rocksalt YSe (Fm$\bar{3}$m, #225), pressure: 1.5 GPa
functional: LDA
remark: without LO-TO splitting
highest-frequency Γ mode without LO–TO splitting: 229 cm-1

ZnAl$_2$S$_2$TeSe (P1, #1)
functional: SevenNet-l3i5 (machine-learned potential)
remark: without LO-TO splitting
highest-frequency Γ mode without LO–TO splitting: 404 cm-1

Co2Cu7 (P-31m)
functional: MACE-MPA-0 (machine-learned potential)
remark: without LO-TO splitting
highest-frequency Γ mode without LO–TO splitting: 214 cm-1

Ga$_5$ScN$_6$ (Pmm2, #25)
functional: GFN1-xTB (tight binding)
remark: without LO-TO splitting
highest-frequency Γ mode without LO–TO splitting: 577 cm-1

chalcopyrite AgAlSe$_2$
functional: PBEsol
remark: without LO-TO splitting
highest-frequency Γ mode without LO–TO splitting: 353 cm-1

Pd$_2$PTe$_3$ (P$\bar{3}$m1, #164)
functional: r²SCAN
remark: without LO-TO splitting
highest-frequency Γ mode without LO–TO splitting: 245 cm-1

Ba$_2$SnBi$_2$ (Cmc2$_1$, #36)
functional: PET-OMat-S (machine-learned potential)
remark: without LO-TO splitting
highest-frequency Γ mode without LO–TO splitting: 126 cm-1

TiAuAg (I4mm)
functional: MACE-MPA-0 (machine-learned potential)
remark: without LO-TO splitting
highest-frequency Γ mode without LO–TO splitting: 213 cm-1

RbLiGeF6 (P312)
functional: PBEsol+D3
remark: without LO-TO splitting
highest-frequency Γ mode without LO–TO splitting: 586 cm-1

C$_{14}$H$_{14}$N$_4$Se$_4$ (P$\bar{1}$, #2)
functional: rVV10
remark: without LO-TO splitting
highest-frequency Γ mode without LO–TO splitting: 3152 cm-1

Zr2Co3Ni (R-3m)
functional: SevenNet-l3i5 (machine-learned potential)
remark: without LO-TO splitting
highest-frequency Γ mode without LO–TO splitting: 308 cm-1

CoFe2Zn (P4mm)
functional: PBEsol
remark: without LO-TO splitting
highest-frequency Γ mode without LO–TO splitting: 291 cm-1